HSE predicts that monoclinic ZrO₂ in P2₁/c has a highest principal lattice thermal conductivity at room temperature from the Peierls–Boltzmann equation with the HSE06 hybrid functional of 11.21 W/m-K and a HSE06 isotope effect P = κ_pure/κ_nat − 1 on the lattice thermal conductivity at room temperature of 1.0 %.
HSE gives Sc₂GeTe₄ in C2/m (temperature: 300) a highest principal lattice thermal conductivity at room temperature from the Peierls–Boltzmann equation with the HSE06 hybrid functional of 1.05 W/m-K, a HSE06-BTE average κ_lat at room temperature with no isotope scattering of 0.90 W/m-K, a 4-phonon scattering normalised by total scattering for heat-transporting modes at room temperature (phonon Boltzmann equation, HSE06 hybrid DFT) of 16.3 %, a κ-weighted median phonon MFP (HSE06, BTE, 300 K) of 7.7 nm, a κ_lat (a axis, 300 K, HSE06 BTE) of 0.79 W/m-K and a HSE06-BTE κ_l ∥ b at room temperature of 1.05 W/m-K.
HSE predicts that Ti₂O(PO₄)₂ in C2/m has a highest principal lattice thermal conductivity at room temperature from the Peierls–Boltzmann equation with the HSE06 hybrid functional of 7.76 W/m-K.
HSE gives Mg₂ScSbO₆ in R3 a highest principal lattice thermal conductivity at room temperature from the Peierls–Boltzmann equation with the HSE06 hybrid functional of 11.60 W/m-K.